Within DFT (r2SCAN), amorphous Fe64B25Ge11 (remark: a learned potential made the glass) is found to have a material density of 7.29 g/cm³.
amorphous Ta₀.₈₄Ge₀.₁₆O₂.₄₂ was studied in r2SCAN+rVV10 (remark: a learned potential made the glass), where its material density equals 6.943 g/cm³, its modulus of elasticity in tension equals 80.748 GPa, its average number of nearest neighbors per cation equals 5.366, its average nearest-neighbor bond length equals 1.928 Å and its energy of formation from the elements equals -2.831 eV per atom.
Within r2SCAN+rVV10, amorphous La63Al19Hf9Y9 oxynitride with 32% N (remark: a learned potential made the glass) is found to have a material density of 6.04 g/cm³.
Within r2SCAN+rVV10, amorphous Ge₀.₄Sb₀.₂₃Te₀.₃₇ (remark: a learned potential made the glass) is found to have a material density of 5.68 g/cm³.
Within r2SCAN+rVV10, amorphous Sn46In39Ga15 oxide (remark: a learned potential made the glass) is found to have a material density of 6.555 g/cm³, a modulus of elasticity in tension of 114.923 GPa, an average number of nearest neighbors per cation of 5.739, an average nearest-neighbor bond length of 2.093 Å and an energy of formation from the elements of -1.797 eV per atom.
Within r2SCAN+rVV10, amorphous Ta31Ti27Zr27Y15 oxide (remark: a learned potential made the glass) is found to have a material density of 6.00 g/cm³.
amorphous Si₀.₅₃B₀.₃₆Zr₀.₁₁O₁.₈₂ was studied in r2SCAN+rVV10 (remark: a learned potential made the glass; the cells have voids), where its material density equals 2.48 g/cm³.
amorphous Si₀.₉₂Sc₀.₀₈O₁.₉₆ was studied in a learned potential, where its mass density ρ_m equals 2.262 g/cm³, its number density equals 66.313 atoms/nm³ and its coordination number averaged over all cations equals 4.067.
Within r2SCAN+rVV10, amorphous Ti₀.₅₄Zr₀.₃₃Ta₀.₁₃O₂.₀₆₅ (remark: a learned potential made the glass) is found to have a material density of 5.120 g/cm³, a modulus of elasticity in tension of 120.784 GPa, an average number of nearest neighbors per cation of 5.995, an average nearest-neighbor bond length of 2.020 Å and an energy of formation from the elements of -3.375 eV per atom.
amorphous In₀.₄₇Ga₀.₃Sn₀.₂₃O₁.₆₁ was studied in r2SCAN+rVV10 (remark: a learned potential made the glass), where its material density equals 6.42 g/cm³.
amorphous Ge28Se53S19 was studied in r2SCAN+rVV10 (remark: a learned potential made the glass), where its material density equals 3.766 g/cm³, its modulus of elasticity in tension equals 13.585 GPa, its mean coordination number ⟨r⟩ equals 2.560, its average nearest-neighbor bond length equals 2.334 Å and its energy of formation from the elements equals -0.191 eV per atom.
Within r2SCAN+rVV10, amorphous silicon aluminum oxynitride (Al/(Si+Al) = 0.48, N/(N+O) = 0.2) (remark: a learned potential made the glass) is found to have a material density of 2.785 g/cm³, a modulus of elasticity in tension of 122.759 GPa, an average number of nearest neighbors per cation of 4.191, an average nearest-neighbor bond length of 1.739 Å and an energy of formation from the elements of -2.625 eV per atom.
Within r2SCAN+rVV10, amorphous Ge₀.₃₁Sb₀.₁₈Te₀.₃₄Se₀.₁₇ (remark: a learned potential made the glass) is found to have a material density of 5.488 g/cm³, a modulus of elasticity in tension of 25.515 GPa, a mean coordination number ⟨r⟩ of 2.887, an average nearest-neighbor bond length of 2.718 Å and an energy of formation from the elements of -0.008 eV per atom.
Co₀.₆₄Si₀.₁B₀.₂₆ glass was studied in DFT (r2SCAN) (remark: a learned potential made the glass), where its material density equals 7.66 g/cm³.
Within r2SCAN+rVV10, amorphous Hf₀.₅₁Al₀.₂₅La₀.₂₄O₁.₇₅₅ (remark: a learned potential made the glass) is found to have a material density of 7.362 g/cm³, a modulus of elasticity in tension of 115.187 GPa, an average number of nearest neighbors per cation of 6.155, an average nearest-neighbor bond length of 2.166 Å and an energy of formation from the elements of -3.638 eV per atom.
amorphous Zn40Sn31Al19Ga10 oxide was studied in r2SCAN+rVV10 (remark: a learned potential made the glass), where its material density equals 5.53 g/cm³.